Task: estimate the DFT (PBE) result for wurtzite SiGe in P6_3mc.
Answer: arithmetic mean of the Voigt and Reuss shear moduli 55.01 GPa, Hill-averaged Young's modulus 132.5 GPa and ΔE relative to Pmna 25.81 meV atom⁻¹

Task: estimate the PET-OMAD-S (machine-learned potential) result for tetragonal PbZnTe2 in P-4m2.
Answer: formation energy from the elements -0.18 eV per atom

Task: estimate the DFT (PBE) result for Cs2RbF3 in I4/mmm.
Answer: static relative permittivity 10.7

Q: What does PBEsol+D3 give for trigonal CaCd2As2 in P-3m1 ((0001) plane strained biaxially by -0.5%) (remark: without LO-TO splitting)?
A: The maximum zone-center phonon frequency (no LO-TO splitting) is 201 1/cm.

Task: estimate the DFT (PBEsol) result for hexagonal V2SiN2S2 in P-6m2 (-2.4% (0001) biaxial strain, out-of-plane dimension fixed).
Answer: E_strained − E_unstrained 24.24 meV atom⁻¹ and mean in-plane stress σ∥ (positive = tensile) -15.04 GPa

Task: estimate the DFT (r2SCAN) result for cubic perovskite barium titanium oxide (uniaxially strained by +2% along [111], zero transverse strain).
Answer: E_strained − E_unstrained 5.211 meV atom⁻¹ and σ (uniaxial, tension positive) 6.819 GPa

Task: estimate the DFT (PBEsol) result for rhombohedral Cu2SnGeO6 in R3 (under 4 GPa pressure).
Answer: DOS at EF 0.541 states/eV per atom, spin polarisation near the Fermi level -100 % and largest atomic spin magnetic moment 0.653 Bohr magnetons

Task: estimate the optB86b-vdW result for hexagonal close-packed ruthenium metal (+2.25% (0001) biaxial strain, out-of-plane dimension fixed).
Answer: lowest q = 0 optical phonon frequency ν_opt (minus sign if imaginary) 184.4 1/cm

Task: estimate the DFT-LDA result for ScInN2 in R-3m.
Answer: conduction-band effective mass 0.69 m_0

Task: estimate the DFT (PBEsol) result for a sheet of As2Se3 (-1.2% uniaxial strain in its plane, at right angles to a shortest lattice vector).
Answer: CBM depth below vacuum 4.60 eV

Q: What does DFT-LDA give for trigonal GaAlBAs3 in P3m1?
A: The conduction-band effective mass is 0.12 m_0.

Q: What does hybrid DFT (HSE06) give for rhombohedral MgRuO3 in R-3 (remark: doubtful: the run may have ended in a false, metastable or unconverged electronic or spin state)?
A: The magnetization M is 0.00 μB per atom.

Q: What does r2SCAN+rVV10 give for AlBCSe in P3m1 (on the lattice of AlBCS)?
A: The DOS within ~0.2 eV of EF is 0.207 states/eV per atom and the mean Fermi velocity ⟨vF⟩ is 10.74 10⁵ m/s.

Q: What does DFT (PBE) give for monoclinic TaMoIr3Co3 in Pm?
A: The magnetization M is 0.10 μB per atom.

Q: What does DFT (PBEsol) give for trigonal AgInOS in P3m1 (under 2 GPa pressure)?
A: The atomic volume is 18.7 Å³ per atom.

Task: estimate the revPBE result for tetragonal Sn2HfRuO6 in P4/mmm (under 4 GPa pressure).
Answer: DOS within ~0.2 eV of EF 0.356 states/eV per atom, spin polarisation near the Fermi level 3.37 % and largest atomic spin magnetic moment 0.774 Bohr magnetons

Task: estimate the PBEsol0 result for CdZnO2 in P3m1 (-1% biaxial strain in the (0001) plane).
Answer: calculated min. direct gap 2.049 eV

Task: estimate the DFT (PBE) result for trigonal FeNiSbBr in P3m1.
Answer: magnetization M 0.49 μB per atom

Task: estimate the DFT (PBEsol) result for hexagonal Co2OS in P-6m2.
Answer: atomic volume 10.0 Å³ per atom

Task: estimate the BLYP result for orthorhombic ZnPb in Pmma.
Answer: lowest q = 0 optical phonon frequency ν_opt (minus sign if imaginary) 24.97 1/cm

Q: What does PBE+SOC give for trigonal LiSi2 in P-3m1?
A: The DOS within ~0.2 eV of EF is 0.391 states/eV per atom and the mean Fermi velocity ⟨vF⟩ is 5.552 10⁵ m/s.

Q: What does PBE+D3(BJ) give for hexagonal zinc(II) selenide in P6_3/mmc (remark: doubtful)?
A: The DOS within ~0.2 eV of EF is 0.089 states/eV per atom.

Q: What does PW91+U give for a sheet of GdLuBr6?
A: The magnetization M is 0.88 μB per atom.

Q: What does DFT (PBEsol) give for trigonal Y3Sc2InN6 in P3m1?
A: The conduction-band effective mass is 0.33 m_0.

Q: What does DFT-LDA give for rhombohedral Ge2Si3C3Sn2 in R3m ((0001) plane strained biaxially by +2%)?
A: The calculated band gap is 0.00 eV.

Q: What does HSE06@PBE give for orthorhombic SbTaCl8 in Cmmm (under 2 GPa pressure)?
A: The calculated band gap is 1.91 eV.

Task: estimate the WC result for orthorhombic InGaAsSb in Pmm2 ((001) plane strained biaxially by +2.4%).
Answer: atomic volume 29.0 Å³ per atom

Task: estimate the MACE-MPA-0 (machine-learned potential) result for TiTaWCo9 in P4mm (remark: without LO-TO splitting).
Answer: maximum zone-center phonon frequency (no LO-TO splitting) 274 1/cm

When Ga0.75Al0.25As (alloy, F-43m) is measured, the band gap is 1.81 eV (film, 300 K, direct, reflectivity).
Task: estimate the DFT (PBEsol) result for rhombohedral Ga3AlAs4 in R3m.
Answer: calculated min. direct gap 0.637 eV

Q: What does DFT (PBE) give for tetragonal Cd2ZnN2 in I4/mmm (remark: doubtful: it includes the strain energy of another functional's geometry)?
A: The formation energy from the elements is 0.34 eV per atom.

Q: What does SevenNet-0+D3(BJ) (machine-learned potential) give for hexagonal La3AgGeS7 in P6_3?
A: The atomic volume is 22.5 Å³ per atom.

Q: What does DFT (PBEsol) give for orthorhombic MoCrO6 in Amm2 ((001) plane strained biaxially by +2.4%) (remark: doubtful)?
A: The conduction-band effective mass is 1.14 m_0.